6H hexagonal perovskite Ba3Fe2WO9 by r2SCAN → calculated energy band gap 1.35 eV
Ag3InF6 (space group #14) by DD-RSH-CAM with spin-orbit coupling → calculated energy band gap 5.44 eV
Cs2Bi2O5 (space group #74) by r2SCAN → calculated energy band gap 0.00 eV
Ca5Ni2Sb (space group #140) by PBEsol → calculated energy band gap 0.00 eV
ordered Ba0.75Sr0.25O (space group #221) by HSE06 → calculated energy band gap 3.46 eV
BeP2 (space group I41/amd) by HSE06 → calculated energy band gap 0.38 eV
beta-Sr2SiO4 (space group P21/c) by HSE06 → calculated energy band gap 6.34 eV
KScO2 (space group #166) by HSE06 → calculated energy band gap 5.36 eV
Ag2HgSiSe3S (space group #8) by DD-r2SCANH with spin-orbit coupling → calculated energy band gap 1.18 eV
SrAl2Ge2 (space group #164) by HSE06 → calculated energy band gap 0.00 eV
Ba3La4O9 (space group #146) by r2SCAN → calculated energy band gap 3.33 eV
tristrontium aluminate (Sr3Al2O6) (space group #155) by r2SCAN0 → calculated energy band gap 6.51 eV; vs observed: Sr3Al2O6 (Pa-3): band gap 6.3 eV
MnGe3S8F48 (space group #12) by r2SCAN+rVV10 → calculated energy band gap 3.65 eV
Cs2SiS3 (space group #12) by DD-RSH-CAM with spin-orbit coupling → calculated energy band gap 5.47 eV
CaGd4O7 (space group #12) by HSE06 → calculated energy band gap 4.07 eV
LaAsOS2 (space group #129) by HSE06 → calculated energy band gap 0.81 eV
Be15SnSe8S8 (space group #8), non-spin-polarized by r2SCANh → calculated energy band gap 1.60 eV
Hg3TeSe2 (space group #44) by r2SCAN → calculated energy band gap 0.00 eV
CsBiCdTe3 (space group Cmcm) by HSE06 → calculated energy band gap 1.30 eV
BaCaNb4N8 (space group P-31m) by HSE06 → calculated energy band gap 3.24 eV
PdAl35N36 (space group #156) by HSE06 → calculated energy band gap 2.01 eV
fluorite-type PtSn2 by r2SCAN → calculated energy band gap 0.00 eV
KAgO (space group I4/mmm) by an optimally tuned hybrid with spin-orbit coupling → calculated energy band gap 3.52 eV
Ta4Nb2Fe7 (space group #166) by r2SCAN → calculated energy band gap 0.00 eV